First-principles data

gaseous Mo(CH3O)2Cl2
functional: PW6B95-D3(BJ)//ωB97X-D3(BJ)
remark: the singlet is spin-contaminated, so the true gap may be twice this
singlet–triplet gap (ES − ET): 32.5 kJ mol⁻¹

gaseous Ni(PH2)Cl
functional: r2SCAN-D4//ωB97X-D3(BJ)
remark: the singlet is spin-contaminated, so the true gap may be twice this
singlet–triplet gap (ES − ET): 23.2 kJ mol⁻¹

gaseous Ni(SiCl3)(tmeda)Cl, tmeda: tetramethylethylenediamine
functional: PBE0-D3(BJ)//ωB97X-D3(BJ)
remark: a ground state's spin is unsure
singlet–triplet gap (ES − ET): 17.2 kJ mol⁻¹

gaseous Re(CH3CH(CH3)O)Cl4
functional: PBE0-D3(BJ)//ωB97X-D3(BJ)
remark: the singlet is spin-contaminated, so the true gap may be twice this; strong spin-orbit coupling is left out
singlet–triplet gap (ES − ET): 29.3 kJ mol⁻¹

gaseous Re(SiH2Cl)Cl4
functional: ωB97M-V//ωB97X-D3(BJ)
remark: the singlet is spin-contaminated, so the true gap may be twice this; strong spin-orbit coupling is left out
singlet–triplet gap (ES − ET): 31.5 kJ mol⁻¹